[r2SCAN+rVV10] single Cl adatom on bare rutile TiO2(110) (remark: this method missed its lab check on barriers; the search for paths was incomplete; may depend on the cell and k-mesh; depends on the slab's thickness): lowest hopping diffusion barrier = 0.185 eV, activation energy for adatom hopping in the second easiest direction = 0.905 eV
[HSE06 on r2SCAN geometries] amorphous In-Ga-Zn oxide (In:Ga:Zn = 1:3:2), O atom (bonded to 1 In and 2 Ga at 1.84 to 2.10 Å), defect-free, quenched sample 8 (remark: such values missed their lab check; a learned potential made the glass): electric quadrupole coupling constant C_Q of the O-17 nucleus = 5.73 MHz
[ωB97X-D3(BJ)] homogeneous gas reaction in which RhCl3 and In(CH3)3 swap ligands to yield Rh(CH3)Cl2 and In(CH3)2Cl: separation between the In and C atoms of the second reactant's reacting bond = 2.15 Å, Mayer bond order in reactant 2 of the In–C bond involved in the reaction = 1.03, q_Hirshfeld(In) in reactant 2 = 0.60 e
[LAK on r2SCAN geometries] indium gallium oxide (amorphous, 1 In per 2 Ga), Ga atom (bonded to 4 O; 2.93 Å from the defect) at interstitial H (charge -1; as a hydroxyl; nearest metals Ga at 2.5 Å, In at 2.6 Å, Ga at 2.8 Å, In at 2.9 Å and Ga at 2.9 Å) (remark: such values missed their lab check; a learned potential made the glass; metals trap two of the electrons, and in HSE06 such forms are almost never as stable as charge +1; includes a lasting rearrangement of the glass): ⁷¹Ga QCC (C_Q) = 5.8 MHz
[LAK on r2SCAN geometries] gallium zinc oxide (amorphous, 2 Ga per 1 Zn), O atom (neighbours Ga at 1.87 Å (which has 4 O), Ga at 1.94 Å (3 O), Zn at 1.94 Å (3 O); 2.87 Å from the defect) at an O vacancy (charge +1; the missing O was bonded to 2 Ga and 1 Zn; nearest metals Ga at 1.9 Å, Zn at 2.5 Å, Zn at 2.9 Å, Ga at 3.2 Å and Ga at 3.5 Å) (remark: not checked against measurements; a learned potential made the glass; this form is never the stable one in HSE06): isotropic ¹⁷O hyperfine constant a_iso = -151 MHz, principal value of A(¹⁷O) with the smallest magnitude = -141 MHz, ¹⁷O hyperfine tensor eigenvalue of second-largest magnitude = -142 MHz, principal ¹⁷O hyperfine coupling constant of largest magnitude = -171 MHz
[r2SCAN + Landauer transport] Co at the Σ9 (221)[1-10] symmetric tilt grain boundary in fcc Ir, substituting for Ir, 4.51 solute atoms per nm² (remark: this method missed its lab check on pure metals' clean boundaries; the functionals differ widely on the added resistance; what a magnetic solute adds depends strongly on the functional; may not be converged): AR_↑ = 1.89 fΩ m², spin-down specific resistance = 1.58 fΩ m²
[PBEsol on HSE06 geometries] wurtzite AlN, Zr–S defect pair (Zr_Al–S_N), charge +1, spin 1/2, about Cs symmetry, nucleus: N with 4 Al at 1.96 to 1.98 Å and 1 Zr at 2.42 Å, 2.42 Å from the atom with the most spin: ¹⁴N isotropic hyperfine coupling constant = -1.04 MHz, ¹⁴N anisotropic hyperfine constant b (A∥ = a + 2b) = 1.12 MHz, quadrupolar coupling constant CQ for nitrogen-14 = -0.37 MHz, local spin population from Voronoi analysis = 0.034 electrons
[G0W0@ωB97X-D3(BJ)//ωB97X-D3(BJ)] gaseous YH(NMe2)2, name: bis(dimethylamido)hydridoyttrium (remark: not checked against measurements): electron binding energy of occupied level 7, numbered downward from the highest with degenerate levels taken together = 14.9 eV, electron binding energy of occupied level 8, numbered downward from the highest with degenerate levels taken together = 15.2 eV, electron binding energy of occupied level 9, numbered downward from the highest with degenerate levels taken together = 15.6 eV, electron binding energy of occupied level 10, numbered downward from the highest with degenerate levels taken together = 19.6 eV, electron binding energy of occupied level 11, numbered downward from the highest with degenerate levels taken together = 22.7 eV, electron binding energy of occupied level 12, numbered downward from the highest with degenerate levels taken together = 26.7 eV
[DD-PBE0 on HSE06 geometries] monoclinic HfO2 in P21/c, C on O's site next to Zr on Hf's site, charge +1, spin 1/2, on the O site with 3 Hf at a mean 2.08 Å, about C1 symmetry, nucleus: O with 3 Hf at 2.04 to 2.10 Å, 2.75 Å from the atom with the most spin: isotropic hyperfine interaction with the oxygen-17 nucleus = -11.1 MHz, axial component of the ¹⁷O hyperfine tensor, (A∥ − A_iso)/2 = -4.46 MHz, ¹⁷O quadrupole coupling constant = -0.86 MHz, local spin population from Voronoi analysis = 0.028 electrons
[r2SCAN-D4/SMD//B3LYP-D4 with 12 explicit outer waters] aqueous half-reaction [GeF2(OH)2(H2O)2] + 2 H⁺ + 2 e⁻ ⇌ [GeF2(H2O)] + 3 H2O (remark: the method's mean absolute error on like measurements is 0.30 V): E° vs SHE = -0.25 V
[r2SCAN+rVV10] ordered Mg0.5Zn0.5Se in P-4m2, #115, Ca substitutional on Mg (Ca_Mg), ordered phase of the alloy: Q_Bader(Ca), q = 0 = 1.48 e
[r2SCAN-D4/SMD//B3LYP-D4] oxalic-acid wet-etch step cleaving the Ti-O bond of Ti(OH)3-OTi(OH)3, a cluster representing TiO2, in water, with 3 extra explicit water molecules and 1 M etchant, route where the new group first attaches to the metal (remark: this method missed its lab check; the metal has fewer neighbors than in many solids, so may react far more easily than its film; the metal may hold too few waters; ωB97M-V's barriers on metals are below measured ones; forms with a further bridge, which can be much lower, were left out): effective activation Gibbs energy at 25 °C (maximum rise above the lowest preceding minimum, reactants included) = 57.5 kJ/mol, base-10 logarithm of the per-bond Eyring rate in s⁻¹ at 25 °C and an etchant concentration of 1 mol L⁻¹ = 2.7